First-principles data

| Compound | Symmetry | Theory | Result |
|---|---|---|---|
| Sr2Au3Al4Sn | P-4m2 | r2SCAN | resistivity times mean free path along worst axis 27.8 ×10⁻¹⁶ Ω m² |
| Ca2NiFeO6 | C2/m | r2SCAN+U | resistivity times mean free path along worst axis 34.0 ×10⁻¹⁶ Ω m²; spin polarisation of current 99 % |